First-principles data

crystal & space group & functional & result \\
\hline
Sc-Fe-Rh compound Sc$_3$FeRh$_4$ & P4/mmm, #123 & r2SCAN meta-GGA & electrons per atom (filled shells, Sc 3d) 1.8; band centre from the Fermi level (filled shells, Sc 3d) -2.76 eV; electrons per atom (filled shells, Fe 3d) 6.4; band centre from the Fermi level (filled shells, Fe 3d) -4.25 eV; electrons per atom (filled shells, Rh 4d) 8.4; band centre from the Fermi level (filled shells, Rh 4d) -2.99 eV \\
Y6C4Te & Cmcm & r2SCAN meta-GGA & electrons per atom (filled shells, Y 4d) 1.9; electrons per atom (filled shells, C 2p) 3.4; band centre from the Fermi level (filled shells, C 2p) -1.16 eV; electrons per atom (filled shells, Te 5s) 1.6; band centre from the Fermi level (filled shells, Te 5s) -12.29 eV; electrons per atom (filled shells, Te 5p) 4.5 \\
iron niobium selenide FeNbSe$_3$ & P2$_1$/m, #11 & r2SCAN+rVV10 & electrons per atom (filled shells, Fe 3d) 6.5; band centre from the Fermi level (filled shells, Fe 3d) -3.07 eV; electrons per atom (filled shells, Nb 4d) 4.1; band centre from the Fermi level (filled shells, Nb 4d) -3.02 eV; electrons per atom (filled shells, Se 4p) 4.4; band centre from the Fermi level (filled shells, Se 4p) -3.22 eV \\
CsCd(SCN)$_3$ & P2$_1$/c, #14 & r2SCAN meta-GGA & electrons per atom (filled shells, N 2p) 3.8; band centre from the valence band top (filled shells, N 2p) -3.21 eV; electrons per atom (filled shells, S 3p) 4.3; band centre from the valence band top (filled shells, S 3p) -2.00 eV \\
cubic ReO$_3$ & Pm$\bar{3}$m, #221 & r2SCAN meta-GGA & electrons per atom (filled shells, Re 5d) 4.1; band centre from the Fermi level (filled shells, Re 5d) -6.06 eV; electrons per atom (filled shells, O 2p) 4.8; band centre from the Fermi level (filled shells, O 2p) -4.93 eV \\
Cs$_2$AlP$_3$O$_{10}$ & P2$_1$/c, #14 & r2SCAN meta-GGA & electrons per atom (filled shells, O 2p) 5.1; band centre from the valence band top (filled shells, O 2p) -3.15 eV \\
La2NiGeO6 & P21/c & r2SCAN+U & electrons per atom (filled shells, La 5d) 1.1; band centre from the valence band top (filled shells, La 5d) -2.85 eV; electrons per atom (filled shells, La 4f) 0.2; band centre from the valence band top (filled shells, La 4f) -1.95 eV; electrons per atom (filled shells, Ni 3d) 8.2; band centre from the valence band top (filled shells, Ni 3d) -2.66 eV \\
copper indium oxide Cu$_2$In$_2$O$_5$ & P2/c, #13 & r2SCAN+U & electrons per atom (filled shells, Cu 3d) 9.2; band centre from the valence band top (filled shells, Cu 3d) -3.48 eV; electrons per atom (filled shells, In 5s) 0.6; band centre from the valence band top (filled shells, In 5s) -5.33 eV; electrons per atom (filled shells, In 5p) 0.7; band centre from the valence band top (filled shells, In 5p) -3.82 eV \\
Hf2Ni2Ir4B & I4/mmm & r2SCAN meta-GGA & electrons per atom (filled shells, B 2p) 2.7; band centre from the Fermi level (filled shells, B 2p) -5.59 eV \\
CsGdZnPo3 & Cmcm & r2SCAN+rVV10 & electrons per atom (filled shells, Cs 5p) 6.0; band centre from the valence band top (filled shells, Cs 5p) -8.93 eV; electrons per atom (filled shells, Gd 5d) 1.9; band centre from the valence band top (filled shells, Gd 5d) -2.51 eV; electrons per atom (filled shells, Gd 4f) 7.1; band centre from the valence band top (filled shells, Gd 4f) -5.47 eV \\
Sc-Rh-Zn-Al compound Sc$_4$RhZn$_2$Al & R$\bar{3}$m, #166 & r2SCAN meta-GGA & electrons per atom (filled shells, Sc 3d) 2.0; band centre from the Fermi level (filled shells, Sc 3d) -1.85 eV; electrons per atom (filled shells, Rh 4d) 8.4; band centre from the Fermi level (filled shells, Rh 4d) -2.78 eV; electrons per atom (filled shells, Zn 3d) 9.9; band centre from the Fermi level (filled shells, Zn 3d) -7.36 eV \\
AlSiAsSe & P3m1, #156 & r2SCAN+rVV10 & electrons per atom (filled shells, Al 3p) 1.7; electrons per atom (filled shells, Si 3p) 2.6; electrons per atom (filled shells, As 4s) 1.6; band centre from the valence band top (filled shells, As 4s) -10.65 eV; electrons per atom (filled shells, As 4p) 3.5; band centre from the valence band top (filled shells, As 4p) -3.14 eV \\
strontium magnesium silicide SrMg$_5$Si$_3$ & Cmcm, #63 & r2SCAN meta-GGA & electrons per atom (filled shells, Si 3p) 4.5; band centre from the Fermi level (filled shells, Si 3p) -2.22 eV \\
lithium lanthanum hafnium nitride LiLaHf$_2$N$_4$ & Cmcm, #63 & r2SCAN meta-GGA & electrons per atom (filled shells, La 5d) 1.4; band centre from the valence band top (filled shells, La 5d) -2.56 eV; electrons per atom (filled shells, La 4f) 0.2; band centre from the valence band top (filled shells, La 4f) -1.61 eV; electrons per atom (filled shells, Hf 5d) 2.0; band centre from the valence band top (filled shells, Hf 5d) -3.01 eV \\
lanthanum nickel silicide La$_2$Ni$_9$Si & Cmmm, #65 & r2SCAN meta-GGA & electrons per atom (filled shells, Si 3p) 3.1; band centre from the Fermi level (filled shells, Si 3p) -4.04 eV \\
Cr-Pd-Cu compound CrPd$_4$Cu & P4/mmm, #123 & r2SCAN meta-GGA & electrons per atom (filled shells, Cr 3d) 4.8; band centre from the Fermi level (filled shells, Cr 3d) -1.96 eV; electrons per atom (filled shells, Pd 4d) 9.3; band centre from the Fermi level (filled shells, Pd 4d) -2.74 eV; electrons per atom (filled shells, Cu 3d) 9.8; band centre from the Fermi level (filled shells, Cu 3d) -2.11 eV \\
Li2MgMn3O8 & P4332 & r2SCAN+U & electrons per atom (filled shells, Mn 3d) 4.8; band centre from the valence band top (filled shells, Mn 3d) -3.54 eV; electrons per atom (filled shells, O 2p) 5.0; band centre from the valence band top (filled shells, O 2p) -2.40 eV \\
NaMnPuCl6 & P-31c & r2SCAN+U & electrons per atom (filled shells, Mn 3d) 5.2; band centre from the valence band top (filled shells, Mn 3d) -3.37 eV; electrons per atom (filled shells, Pu 6d) 1.8; electrons per atom (filled shells, Pu 5f) 5.2; band centre from the valence band top (filled shells, Pu 5f) -0.55 eV; electrons per atom (filled shells, Cl 3p) 5.5 \\
barium zinc indium silicide Ba$_2$Zn$_4$InSi$_3$ & P$\bar{4}$m2, #115 & r2SCAN meta-GGA & electrons per atom (filled shells, In 5p) 2.7; band centre from the Fermi level (filled shells, In 5p) -2.91 eV; electrons per atom (filled shells, Si 3p) 3.9; band centre from the Fermi level (filled shells, Si 3p) -2.46 eV \\
RbTl2LaCl6 & R3 & r2SCAN+rVV10 & electrons per atom (filled shells, Rb 4p) 6.0; band centre from the valence band top (filled shells, Rb 4p) -8.81 eV; electrons per atom (filled shells, Tl 6s) 2.0; band centre from the valence band top (filled shells, Tl 6s) -2.74 eV; electrons per atom (filled shells, Tl 6p) 0.7; electrons per atom (filled shells, La 5d) 1.5 \\
Y2TiRh4Ge3 & P-4m2 & r2SCAN meta-GGA & electrons per atom (filled shells, Ge 4s) 1.3; band centre from the Fermi level (filled shells, Ge 4s) -9.51 eV; electrons per atom (filled shells, Ge 4p) 2.9; band centre from the Fermi level (filled shells, Ge 4p) -3.64 eV \\
radium gadolinium neptunium oxide Ra$_2$GdNpO$_6$ & Fm$\bar{3}$m, #225 & r2SCAN+U & electrons per atom (filled shells, Gd 5d) 1.3; band centre from the valence band top (filled shells, Gd 5d) -3.77 eV; electrons per atom (filled shells, Gd 4f) 7.1; band centre from the valence band top (filled shells, Gd 4f) -3.28 eV; electrons per atom (filled shells, Np 6d) 1.7; band centre from the valence band top (filled shells, Np 6d) -4.13 eV \\
NpFeRh2 & P4/mmm & r2SCAN meta-GGA & electrons per atom (filled shells, Rh 4d) 8.2; band centre from the Fermi level (filled shells, Rh 4d) -2.95 eV \\
FeOsTe4 & P2/m & r2SCAN meta-GGA & electrons per atom (filled shells, Fe 3d) 7.1; band centre from the valence band top (filled shells, Fe 3d) -1.39 eV; electrons per atom (filled shells, Os 5d) 7.3; band centre from the valence band top (filled shells, Os 5d) -2.39 eV; electrons per atom (filled shells, Te 5s) 1.8; band centre from the valence band top (filled shells, Te 5s) -12.05 eV \\